tetragonal ordered Mg0.5Zn0.5Pd (P4/mmm, No. 123); DFT-LDA; DOS within ~0.2 eV of E_F 0.223 states/eV per atom; average Fermi velocity 10.49 10⁵ m/s
tetragonal Hg2SnGeP4 (I-4, No. 82); MS-B86bl; calculated electronic band gap 0.00 eV
tetragonal InGa4P3As2 (I-4m2, No. 119); r2SCAN+SOC; electron band mass 0.09 m_0
orthorhombic ScBa2TaO6 (Amm2, No. 38); LAK (remark: doubtful: it includes the strain energy of another functional's geometry); enthalpy of formation -3.50 eV atom⁻¹